DFT results

Calculations on phosphorus on the aluminum site in ordered AlSb₀.₇₅As₀.₂₅ (No. 215) (ordered alloy) with DD-RSH-CAM yield a ZPL of the conduction-band-to-defect transition (initial charge state +1) of 0.81 eV, a Franck–Condon relaxation energy on electron trapping by the +1 charge state of 0.16 eV, an average phonon energy for electron capture in charge state +1 of 22 meV, a lower bound to the Huang-Rhys S factor for electron capture at a centre in charge state +1 of 7.2, a classical NMP barrier (e⁻ capture, initial charge state +1) of 0.65 eV and a peak photon energy emitted if electron capture by the +1 charge state is radiative of 0.65 eV.
With r2SCAN ΔSCF, we obtain for the sulfur–scandium complex (S_C–Sc_Si) in 4H-silicon carbide (4H polytype, charge +1, on the C site with 4 Si at 1.89 Å and the Si site with 4 C at 1.88 to 1.89 Å, atom: Sc with 4 C at 2.07 to 2.37 Å, 1 S at 2.46 Å and 3 Si at 2.68 Å, part of the defect) (remark: such values missed their lab check, which had only other elements) a Sc 2p BE shift referenced to the scandium-on-silicon defect with charge -1 of 0.64 eV, an initial-state term of ΔEB(Sc 2p) (reference: Sc on the Si site, defect charge -1) of 0.66 eV and a final-state contribution to the Sc 2p core-level shift relative to Sc on the Si site in charge state -1 of -0.02 eV.
Calculations on the reaction Ni(cyclo[C(CHCH3)CHCHCHCH])(EtCp)* → Ni(EtCp)* + cyclo[C(CHCH3)CHCHCHCH]* on Al-terminated Ni2Al3(10-11) with r2SCAN+rVV10//rev-vdW-DF2 (remark: the same calculation in rev-vdW-DF2 missed its lab check) yield an energy barrier for the surface reaction from the adsorbed initial state of 0.35 eV.
With HSE, we obtain for the gallium–vacancy complex (Ga_Al–V_Al) in sapphire (alumina) (charge -1, spin 1, about C1 symmetry, nucleus: O with 4 Al at 1.86 to 2.04 Å, 9.21 Å from the atom with the most spin) an integrated p spin density inside the atomic PAW sphere of 0.099 electrons.